bare Cu(111), reaction Hf(NMe2)4 → C8H23HfN4* + H* (by C-H scission; Hf(NMe2)4 = tetrakis(dimethylamido)hafnium) at a full inhibitor layer of benzenethiol (bound by PhSH → C6H5S* + ½ H2; 5.4 per nm²), less one molecule per cell,, 1.48 nm² cell, gas at 10 Pa by transition-state theory on optB88-vdW//r2SCAN+rVV10 (remark: not checked against measurements; a higher saddle may lie on the way; a product has no bond to the surface, and might desorb; a surface atom is drawn up, over an unknown barrier; an unconfirmed saddle; assumes that the H is carried off; the inhibitors move aside, over an unknown barrier; with estimated vibrations) -> log10 of the net rate per site in s⁻¹ at 150 °C, ignoring competing reactions -29.1, log10 of the net rate per site in s⁻¹ at 250 °C, ignoring competing reactions -24.6, log10 of the net rate per site in s⁻¹ at 350 °C, ignoring competing reactions -21.5
monoclinic ZrO2 [P21/c], C on O's site next to Ge on Zr's site, charge +2, on the O site with 3 Zr at 2.05 to 2.16 Å, atom: C with 2 O at 1.28 to 1.29 Å and 1 Ge at 1.94 Å, part of the defect by r2SCAN -> ground-state partial charge on carbon from Bader analysis 1.31 e
the gas-phase dissociative ionization e⁻ + RuO3F → RuO3 + F⁺ + 2 e⁻ by CCSD(T)//ωB97X-D3(BJ) (remark: not checked against measurements; some of this molecule's thresholds have a large triples correction) -> reaction threshold energy from thermochemistry at 0 K 20.09 eV
the reaction CHC* → CH* + C* on Si-terminated C49-TiSi2(021) (axes a < c < b) by rev-vdW-DF2 (remark: this method missed its lab check) -> Ea from the adsorbed reactant 0.79 eV
exchange reaction WF6(g) + AlI3(g) → WF5I(g) + AlFI2(g) by ωB97M-V//ωB97X-D3(BJ) (ωB97X-V for some structures) (remark: not checked against measurements; the saddle lies below the separated products; part of the path wasn't followed, so the barrier may be higher) -> singlet TS enthalpy at 298 K with respect to the isolated reactants 28.0 kJ/mol
the intermediate in the aqueous cleavage of the Si-N bond of Si(NHSiH3)2F-NHSiH3 (a cluster model of silicon nitride) by HCl, 3 further explicit waters, etchant at 1 mol/L, its parts already together, associative path; at this point: adduct by ωB97M-V/SMD//B3LYP-D4 -> WBI of the Si–N bond to the leaving group 0.55, net atomic charge of the silicon centre from intrinsic atomic orbitals 1.70 e, IAO atomic charge on the departing N atom -0.95 e, Si-Cl WBO (newly formed bond) 0.47
near-interface O vacancy in a-Al2O3/β-Ga2O3(-201), 5.0 Å into the amorphous Al2O3 from interface 1, total charge +1, reaction: H in the O vacancy → the vacancy + H on a nearby anion by HSE06 (remark: one path at one site in one model; not checked against measurements) -> reverse barrier 0.65 eV
monoclinic IGZO [No. 10], gallium–oxygen divacancy (Vac_Ga–Vac_O), ordered cations, at the O site with nearest neighbours 2 Ga + 2 Zn (d_avg = 1.99 Å), spin moment 1 μB in the 0 charge state and 0 μB in the -1 charge state by HSE06 -> (-1/0) CTL above the VBM 1.13 eV, (-1/0) CTL below the CBM 1.89 eV
otherwise H-covered Ge(001)-2×1, reaction SiH3CH3(g) → SiH3* + CH3* (dissociative adsorption) at the two atoms of one dimer (bare Ge and bare Ge), 2.56 nm² cell by r2SCAN+rVV10 -> d(Si-Ge) of the new bond, product 2.37 angstrom, d(C-Ge) of the new bond, product 1.98 angstrom
wurtzite ZnO [P63mc], As on O's site, charge +1, spin 1, about C1 symmetry, nucleus: O with 4 Zn at 1.92 to 1.99 Å, 3.31 Å from the atom with the most spin by HSE06 -> l = 1 component of the spin population in the atom's PAW sphere 0.041 electrons
Si(100) (2×1) reconstructed surface with every dimer atom capped by one H, reaction Hf(NEtMe)4 → Hf(NEtMe)3* + NEtMe* (opening one of the surface's Si-Si bonds; Hf(NEtMe)4 = tetrakis(ethylmethylamido)hafnium), surface cell area 1.18 nm², p = 10 Pa by transition-state theory on ωB97M-V//r2SCAN+rVV10 (remark: r2SCAN+rVV10 missed its lab check on sticking probabilities; crowded by its periodic images; the product can fall back, so it assumes a further step that takes 1 s; with estimated vibrations) -> log10 of the net rate per site in s⁻¹ at 150 °C, ignoring competing reactions -11.5, log10 of the net rate per site in s⁻¹ at 250 °C, ignoring competing reactions -12.4, log10 of the net rate per site in s⁻¹ at 350 °C, ignoring competing reactions -12.9, log10 of the net rate per site in s⁻¹ at 450 °C, ignoring competing reactions -13.4
gas-phase dissociation InHMe2 → InHMe + CH3 by B2GP-PLYP-D3(BJ)//ωB97X-D3(BJ) (remark: not checked against measurements) -> BDE(0 K) 2.67 eV
magnesium interstitial in amorphous LaAlO3, lowest-energy site per supercell, averaged over supercells by PBEsol on r2SCAN geometries (remark: not checked against measurements; a learned potential made the glass; charge or spin leaves the guest in some cells; a charge between them is left out, as it didn't stay on the guest) -> (0/+2) CTL above the VBM 3.46 eV
a 6-atom Pt cluster on bare monoclinic HfO2(-111), unreacted with the surface by rev-vdW-DF2 (remark: the same calculation in r2SCAN+rVV10 missed its lab check; rests on an intact structure that is metastable against reacting with the surface; the flat form isn't level) -> energy of the heaped or upright form less the flat-lying form -0.36 eV
aqueous cleavage of the Hf-N bond of Hf(NH2)3-NHHf(NH2)3 (a cluster model of a nitrogen-rich nitride of Hf) by HF, 3 extra explicit H2O, [etchant] = 1 M, incoming ligand coordinates to the metal first by PBE0-D3(BJ)/SMD//B3LYP-D4 (remark: this method missed its lab check; the metal has fewer neighbors than in many solids, so may react far more easily than its film; the metal may hold too few waters; ωB97M-V's barriers on metals are below measured ones; forms with a further bridge, which can be much lower, were left out) -> overall free-energy barrier ΔG‡ (25 °C, largest climb from the reactants or any earlier minimum, even an off-pathway one) 43.6 kJ/mol, log10(k_Eyring/s⁻¹) per bond at 25 °C with 1 mol/L etchant 5.2
clean Mo(110), reaction PhCOOH → C7H5O2* + H* (by C-H scission; PhCOOH = benzoic acid), surface cell area 1.12 nm², p = 10 Pa by transition-state theory on r2SCAN+rVV10 (remark: this method missed its lab check on sticking probabilities; assumes that the H is carried off; with estimated vibrations) -> log10 of the net rate per site in s⁻¹ at 150 °C, ignoring competing reactions 2.1, log10 of the net rate per site in s⁻¹ at 250 °C, ignoring competing reactions 3.9, log10 of the net rate per site in s⁻¹ at 350 °C, ignoring competing reactions 4.3, log10 of the net rate per site in s⁻¹ at 450 °C, ignoring competing reactions 4.2